crystal & symmetry & system & theory & result \\
\hline
K3TiNb2O9 & P-3m1 & neutral O interstitial, 30-atom cell & LDA & density of states within about 0.4 eV of the Fermi level 0.006 states/eV per atom \\
Sr4PtPd5P6 & Immm & neutral Pd vacancy (site 3 of 3), 32-atom cell & HISS & density of states within about 0.4 eV of the Fermi level 0.216 states/eV per atom \\
Pd$_2$Pt$_5$Nb & I4/mmm & - & HSE06 & density of states within about 0.4 eV of the Fermi level 0.617 states/eV per atom \\
NbSe$_5$ & - & $\mathrm{Br_{Se}}$ defect (next to 1 Nb and 2 Se) in a sheet, 1 of 30 replaced & r2SCAN-L & density of states within about 0.4 eV of the Fermi level 0.351 states/eV per atom \\
AlY$_4$Se$_2$ & P2$_1$/m & neutral $\mathrm{V_{Y}}$ defect (next to 2 Al and 2 Se), 28 atoms per supercell & r2SCAN & density of states within about 0.4 eV of the Fermi level 0.657 states/eV per atom \\
Ir$_2$Ca$_3$Si$_4$ & C2/m & neutral $\mathrm{Ir_{Ca}}$ defect (15-fold site), 27 atoms per supercell & LDA & density of states within about 0.4 eV of the Fermi level 0.398 states/eV per atom \\
La2Zn5Al3 & P-4m2 & neutral Al vacancy (4-fold site), 40-atom cell & LDA & density of states within about 0.4 eV of the Fermi level 0.504 states/eV per atom \\
Ga$_2$Cu$_3$Y & P6$_3$/mmc & neutral $\mathrm{V_{Cu}}$ defect (7-fold site), 36 atoms per supercell & HSE06 & density of states within about 0.4 eV of the Fermi level 0.366 states/eV per atom \\
CuPd$_2$La$_2$ & C2/m & $\mathrm{Ag_{Cu}}$ defect, 1 of 6 replaced & TM & density of states within about 0.4 eV of the Fermi level 0.756 states/eV per atom \\
In$_4$PdSr & P2$_1$/m & $\mathrm{La_{Sr}}$ defect, 1 of 4 replaced & WC & density of states within about 0.4 eV of the Fermi level 0.388 states/eV per atom \\
Ni$_2$TaTiSi$_2$ & Amm2 & neutral $\mathrm{V_{Si}}$ defect (10-fold site), 24 atoms per supercell & r2SCAN & density of states within about 0.4 eV of the Fermi level 0.606 states/eV per atom \\
Sr3Cr2O8 & R-3m & - & r2SCAN+rVV10 & density of states within about 0.4 eV of the Fermi level 0.379 states/eV per atom; spin polarisation near the Fermi level 100 % \\